Calculated properties

BaPtSi3 [I4mm, tetragonal] was studied in r2SCAN+rVV10, where its energy of the top of the occupied d states equals -2.22 eV.